Simulation summary

| compound | system | theory | remark | result |
|---|---|---|---|---|
| bare Ru(0001) | reaction SiMe3(NHSiMe3) → C6H18NSi2* + H* (by C-H scission; SiMe3(NHSiMe3) = hexamethyldisilazane), 1.01 nm² cell | r²SCAN+rVV10 | - | qB(reacting Ru, TS) from Bader charge analysis 0.07 e; qB(reacting C, TS) from Bader charge analysis -0.96 e; qB(reacting H, TS) from Bader charge analysis -0.03 e |
| methylated amorphous SiO2 with 2.8 × 10¹⁴ Si-CH3/cm² and 1.4 × 10¹⁴ OH/cm² (SiOCH model) | reaction O-[C3H9Si]* + AlCl3 → O-AlCl2* + [C3H9Si]Cl at a full inhibitor layer of (dimethylamino)trimethylsilane (bound by SiMe3(NMe2) + H* → SiC3H9* + C2H7N; 0.7 per nm²), 1.45 nm² surface unit cell, gas-phase pressure of 10 Pa | transition-state theory on r²SCAN+rVV10 | not checked against measurements; one patch of a glass that a learned potential made; the slab may have a lower form; with estimated vibrations | log10 of net reaction events per site per second at 150 °C, disregarding competing reactions -3.5; log10 of net reaction events per site per second at 250 °C, disregarding competing reactions -2.7; log10 of net reaction events per site per second at 350 °C, disregarding competing reactions -2.4 |
| amorphous InGaZnO4 surface with an OH density of 6.9 nm⁻² | HfCl4 adsorbed on a full inhibitor layer of (dimethylamino)trimethylsilane (bound by SiMe3(NMe2) + H* → SiC3H9* + C2H7N; 3.4 per nm²), 1.16 nm² supercell | HSE06-D3(BJ)//r²SCAN+rVV10 | not checked against measurements; one patch of a glass that a learned potential made; the slab has a lower form | ΔE_ads for the molecularly adsorbed state (negative = stable) -0.48 eV |
| 4H-silicon carbide | point defect Pt_C, Wyckoff 2a site, 4-fold coordinated by Si, mean neighbour distance 1.89 Å | DD-RSH-CAM | - | nearest-neighbor Pt-Si distance (charge state +2) 2.24 Å; Pt displacement from the ideal lattice site, charge state +2 0.28 Å; nearest-neighbor Pt-Si distance (charge state +1) 2.23 Å; Pt displacement from the ideal lattice site, charge state +1 0.28 Å; nearest-neighbor Pt-Si distance (charge state 0) 2.25 Å; Pt displacement from the ideal lattice site, charge state 0 0.47 Å |